{"compound": "bare Al(100) following hydrogen adsorption, 18.9 × 10¹⁴ cm⁻² H added", "system": "reaction H(g) → H(surface), A = 1.27 nm² per surface cell", "method": "r2SCAN+rVV10", "remark": "this method missed its lab check", "integral reaction energy at this coverage, averaged from zero coverage [eV]": -2.38}
{"compound": "Si(110) with one H on every top Si atom after H→F exchange of 7.2 per nm²", "system": "reaction H(surface) + HF(g) → F(surface) + H2(g), A = 1.25 nm² per surface cell", "method": "RPBE//r2SCAN+rVV10", "remark": "r2SCAN+rVV10 missed its lab check on metals", "integral reaction energy at this coverage, averaged from zero coverage [eV]": -0.78, "mean reaction energy between 4.8 nm⁻² and this coverage [eV]": -0.71}
{"compound": "β-Si3N4(0001) surface bearing 6.0 NH2 and 6.0 NH per nm², with 0.7 HCl per nm² adsorbed", "system": "reaction HCl(g) → HCl(surface, split or whole), A = 1.50 nm² per surface cell", "method": "rev-vdW-DF2//r2SCAN+rVV10", "remark": "not checked against measurements", "integral reaction energy at this coverage, averaged from zero coverage [eV]": -0.96}
{"compound": "bixbyite In2O3(111) slab with 4.5 H adatoms per nm² on its originally bare surface", "system": "reaction H(g) → H(surface), A = 1.78 nm² per surface cell", "method": "HSE06//r2SCAN+rVV10", "remark": "not checked against measurements; a rebuilt layer, which a real surface needn't reach; electrons probably enter the slab's conduction band, so it's sensitive to the cell and method; its electronic state is in doubt", "integral reaction energy at this coverage, averaged from zero coverage [eV]": -2.63}
{"compound": "initially bare InP(110), after adsorbing 1.4 F per nm²", "system": "reaction 1/2 F2(g) → F(surface), 1.47 nm² cell", "method": "r2SCAN+rVV10", "remark": "this method missed its lab check on metals", "integral reaction energy at this coverage, averaged from zero coverage [eV]": -3.12}
{"compound": "initially bare monoclinic HfO2(-111), after replacing 1.5 O per nm² by 2 F each", "system": "reaction O(surface) + 2 HF(g) → 2 F(surface) + H2O(g), 1.31 nm² cell", "method": "RPBE//r2SCAN+rVV10", "remark": "not checked against measurements", "integral reaction energy at this coverage, averaged from zero coverage [eV]": -1.87, "mean reaction energy between 0.8 nm⁻² and this coverage [eV]": -1.81}
{"compound": "initially bare amorphous InGaZnO4 surface at an adsorbed HF coverage of 0.9 nm⁻²", "system": "reaction HF(g) → HF(surface, split or whole), A = 1.16 nm² per surface cell", "method": "rev-vdW-DF2//r2SCAN+rVV10", "remark": "not checked against measurements; one patch of a glass that a learned potential made", "integral reaction energy at this coverage, averaged from zero coverage [eV]": -1.64}
{"compound": "bare Pt(111) following oxygen adsorption, 30.0 × 10¹⁴ cm⁻² O added", "system": "reaction O(g) → O(surface), A = 0.80 nm² per surface cell", "method": "rev-vdW-DF2//r2SCAN+rVV10", "remark": "r2SCAN+rVV10 missed its lab check; a rebuilt layer, which a real surface needn't reach; r2SCAN+rVV10's magnetism here may be an artefact", "integral reaction energy at this coverage, averaged from zero coverage [eV]": -3.94}